First-principles data

Q: What does transition-state theory on rev-vdW-DF2//r2SCAN+rVV10 give for the reaction Ru(tmm)(CO)3 → C7H5O3Ru* + H* (by C-H scission; Ru(tmm)(CO)3 = tricarbonyl(trimethylenemethane)ruthenium) at a full inhibitor layer of (dimethylamino)trimethylsilane (bound by SiMe3(NMe2) → SiC5H14N* + ½ H2; 1.8 per nm²) on bare platinum(111) (A = 1.67 nm², P = 10 Pa) (remark: not checked against measurements; the inhibitors move aside, over an unknown barrier; with estimated vibrations)?
A: The log10 of the rate constant of the reaction from the adsorbed state in s⁻¹ (250 °C) is -3.4.

Q: What does a mean-field microkinetic model on optB88-vdW//rev-vdW-DF2 (worse than guessing on published processes) give for thermal ALD of CoSi2 on Si-terminated CoSi2(111) using Co(iPr-amd)2 followed by SiH3Cl (doses: 10 Pa for 2 s then 100 Pa for 10 s, with 5 s purges, iPr-amd: N,N'-diisopropylacetamidinate) (remark: this model missed its lab check; growth from the precursor alone may be false; the precursor already loosens a ligand as it lands; the model has no sink for the precursor's carbon, so any that stays limits growth; some by-products' volatility is assumed; saturation is unsure, as dense layers rebuild the surface; self-limited growth, with solid Si3N4 favoured; growth that counts as self-limited may still rise with the dose)?
A: The net Co growth per cycle (400 °C) is 7.8 atoms/nm² and the net Si growth per cycle (400 °C) is 16 atoms/nm².

Task: estimate the HSE result for AlN (wurtzite), B content 8.33% and Y content 8.33% of cation sites (zero stress, one Al40B4Y4N48 special quasirandom structure (SQS), single-domain) (remark: not checked against measurements).
Answer: elastic constant C11 335 GPa, elastic constant C12 130 GPa, elastic constant C13 121 GPa, elastic constant C33 325 GPa and elastic constant C44 104 GPa

Task: estimate the harmonic transition-state theory on rev-vdW-DF2 result for the reaction Ru(C6H6)* + O* → Ru(cyclo[CCHCHCHCHCH])* + OH* on Ru(10-11) (remark: this method missed its lab check on barriers).
Answer: log10 of the forward rate constant in s⁻¹ (200 °C, per site at unit coverages) -2.6, log10 of the forward rate constant in s⁻¹ (300 °C, per site at unit coverages) 0.3, log10 of the forward rate constant in s⁻¹ (400 °C, per site at unit coverages) 2.3 and log10 of the backward rate constant in s⁻¹ (300 °C, per site at unit coverages) 3.1

Task: estimate the detailed balance with unit sticking on rev-vdW-DF2 result for cyclo-CH2CH2CH2CHCH_ads at the Rh(211) surface (remark: this method missed its lab check on binding energies).
Answer: log10 of the desorption rate constant in s⁻¹ (200 °C) -2.3, log10 of the desorption rate constant in s⁻¹ (300 °C) 1.1 and log10 of the desorption rate constant in s⁻¹ (400 °C) 3.4

Q: What does PBE0-D3(BJ)/SMD//B3LYP-D4 give for SiH2F(SiH3) + H2O2 → SiH2F(OSiH3) + H2O (in water) (solutes in molecular (undissociated) form, 1 M in pure water, implicit solvation only) (remark: checked against only a few measurements)?
A: The Gibbs energy of reaction at 25 °C is -509.3 kJ/mol.

Q: What does r²SCAN give for rhodium on the aluminum site in cubic Al3Sc (Pm-3m, No. 221) (remark: not checked against measurements)?
A: The formation energy relative to that of Rh's most stable site (extreme Al-rich limit, where a native defect costs no energy) is 0.32 eV, the formation energy relative to that of Rh's most stable site (extreme Sc-rich limit, where a native defect costs no energy) is 0.00 eV and the formation energy relative to that of Rh's most stable site (chemical potentials midway between their two extremes) is 0.00 eV.

Task: estimate the rev-vdW-DF2 on r2SCAN+rVV10 geometries result for one HCl molecule in BPSG with an atomic ratio B:P:Si = 3:2:14 (modeled as Si28B6P4O75) (at the bottleneck in one periodic cell, closest contact 1.97 Å between H of the gas and O of the glass, opening centred 1.49 Å from the nearest atom of the undisturbed structure) (remark: not checked against measurements; the glass is a bond-switching model; for the intact gas, which may also react with the glass; the gas reacts beyond the saddle).
Answer: barrier to permeation (highest point of the easiest path through the glass, relative to the free gas) 1.77 eV and barrier to diffusion (highest point of the easiest path through the glass, relative to the lowest site) 2.27 eV

Q: What does scalar-relativistic r2SCAN give for an isolated neutral Sb–Te atom pair (lowest state identified, spin-unrestricted SCF)?
A: The expectation value of S² (0.35 Å apart) is 0.75, the expectation value of S² (0.4 Å apart) is 0.75, the expectation value of S² (0.45 Å apart) is 0.75, the expectation value of S² (0.5 Å apart) is 0.76, the expectation value of S² (0.6 Å apart) is 0.75 and the expectation value of S² (0.7 Å apart) is 8.75.

Q: What does rev-vdW-DF2 give for CH3CH(CH3)O adsorbed on the Al-terminated Al3Ti(110) surface?
A: The net Bader charge on the adsorbate is -0.98 e, the work function change on adsorption (one adsorbate per 1.4 nm²) is -0.42 eV and the highest harmonic wavenumber of the adsorbate is 3017 cm-1.

Q: What does rev-vdW-DF2 give for the transition-state structure for H diffusing into the Pd(100) slab (H coverage 1.6 atoms/nm², between the most stable subsurface sites at depths of up to 2.15 Å and 2.15–4.3 Å)?
A: The largest displacement of a host atom is 0.17 Å and the strain energy of the host lattice is 0.19 eV.

Task: estimate the ωB97M-V/C-PCM//B3LYP-D4 with no outer waters and a literature proton hydration energy result for the protolytic equilibrium [SnF(OH)3(H2O)2] ⇌ [SnF(OH)4(H2O)]⁻ + H⁺ in aqueous medium (remark: the same calculation in ωB97M-V/SMD missed its lab check).
Answer: pKa at 25 °C 3.6

Q: What does r2SCAN-D4//ωB97X-D3(BJ) give for the gas-phase electron-impact dissociative ionization e + MoCl4Br → MoCl3Br⁺ + Cl + 2e (remark: not checked against measurements)?
A: The thermochemical threshold energy at 0 K is 10.57 eV.

Q: What does PBE0-D3(BJ)//ωB97X-D3(BJ) give for the gas-phase reaction MoOF4 + Si(OH)3(Si(OH)3) → MoO(Si(OH)3)F3 + SiF(OH)3 (second reactant: a molecular model of an oxygen vacancy, which is an Si-Si bond; surface modeled: silica) (remark: not checked against measurements)?
A: The reaction enthalpy at 298 K is -78.8 kJ/mol.

Q: What does optB88-vdW//rev-vdW-DF2 give for the net ALD reaction NbF5(g) + 13/4 SiH4(g) → NbSi2(s) + 13/2 H2(g) + 5/4 SiF4(g) (remark: this method missed its lab check, putting depositions too far uphill)?
A: The electronic reaction energy is -3.23 eV, the reaction free energy with each gas at 1 bar (200 °C) is -4.87 eV, the reaction free energy with each gas at 1 bar (300 °C) is -5.18 eV and the reaction free energy with each gas at 1 bar (400 °C) is -5.51 eV.

Q: What does HSE06 ΔSCF on r2SCAN+rVV10 geometries give for an N atom (in C2H8NSi; bonded to 2 C and Si; accepting an H bond from O) of the adsorbed product of the step O-SiH(NMe2)2* → O-SiH2(NMe2)* + MeN=CH2 (earlier: SiH(NMe2)3 binds at O-H and loses NMe2 as HNMe2) on silanol-terminated SiO2 (α-cristobalite, (101) face) with 4.9 single ≡Si–OH sites per nm² (at a coverage of 0.61/nm²) (remark: not checked against measurements; the product may have lower forms)?
A: The core-level N 1s binding-energy shift (relative to N bonded to 2 C and Si in gaseous SiH(NMe2)3) is 1.07 eV.

Task: estimate the r2SCAN+rVV10//rev-vdW-DF2 result for SiF3CH3 adsorbed on Si-terminated NiSi2(111) (remark: the same calculation in rev-vdW-DF2 missed its lab check on binding energies).
Answer: harmonic free energy of adsorption at 10 Pa (200 °C) 0.83 eV, harmonic free energy of adsorption at 10 Pa (300 °C) 1.05 eV and harmonic free energy of adsorption at 10 Pa (400 °C) 1.27 eV

Task: estimate the scalar-relativistic LDA result for an isolated neutral C–Ag atom pair (lowest-energy state found, with respect to the isolated atoms) (remark: not checked against measurements).
Answer: interaction energy (0.15 Å apart) 9278.4 eV, interaction energy (0.2 Å apart) 5459.6 eV, interaction energy (0.25 Å apart) 3430.2 eV, interaction energy (0.3 Å apart) 2243.3 eV, interaction energy (0.35 Å apart) 1527.1 eV and interaction energy (0.4 Å apart) 1080.9 eV

Task: estimate the r2SCAN on r2SCAN+rVV10 geometries result for a freestanding Hf0.5Zr0.5O2 membrane with (100) faces and 6 cation layers, derived from the polar oIII polymorph (Pca2_1) (polar axis c, Hf and Zr in alternate planes, 1×2 cell, bare, doped with 2 N for O and 1 O vacancy per 51 Å² cell, dopants in the outermost cation layer at the face with the lower vacuum level before doping) (remark: the same calculation in r2SCAN+rVV10 missed its lab check; the doped film is only metastable; the doped film is only metastable with the dopants in the middle).
Answer: segregation energy from the film's middle (negative if favorable) -0.398 eV per N

Q: What does B2GP-PLYP-D3(BJ)//ωB97X-D3(BJ) give for e + Ru(C6H6)2 → C6H6 + Ru(C6H6)+ + 2e (dissociative ionization, gas phase) (remark: not checked against measurements)?
A: The thermochemical threshold energy at 0 K is 8.76 eV.

Task: estimate the HSE06-D3(BJ) on r2SCAN+rVV10 geometries result for a single O2 molecule on free-standing 1L h-BN with a triangular N-centred four-atom vacancy whose 6 edge atoms are replaced by O (remark: r2SCAN+rVV10 missed its lab check on the few such cases measured; partly strain, at r2SCAN+rVV10's lattice constant).
Answer: energy relative to the free gas (at the transition state for passing through) 0.57 eV and barrier to pass through the sheet from its physisorption well 0.66 eV

Task: estimate the HSE06 on r2SCAN+rVV10 geometries result for Pca2_1 ZrO2:Sn with 6.25% Sn on the cation sublattice and 3.12% uncompensated O vacancies on the O sublattice (σ = 0, Zr30Sn2O62 SQS (one configuration), homogeneous P reversal through Pbcm, O anions traversing the metal planes) (remark: not checked against measurements).
Answer: switching barrier 145.4 meV per formula unit

Task: estimate the LDA result for silicon-doped wurtzite Al0.67Sc0.33N (12.5% of the cation sites) with 4.17% compensating cation vacancies (zero stress, one Al24Sc16Si6N48 special quasirandom structure (SQS), single-domain) (remark: not checked against measurements).
Answer: elastic constant C11 283 GPa, elastic constant C12 142 GPa, elastic constant C13 123 GPa, elastic constant C33 205 GPa and elastic constant C44 91 GPa

Task: estimate the scalar-relativistic PBE0 result for an isolated neutral Mg–Ir atom pair (lowest-energy state found, with respect to the isolated atoms) (remark: not checked against measurements).
Answer: interaction energy (0.6 Å apart) 743.1 eV, interaction energy (0.7 Å apart) 437.7 eV and interaction energy (0.8 Å apart) 269.8 eV